With BLYP, we obtain for skutterudite EuOs4Sb12 a heat of formation of -0.05 eV/atom.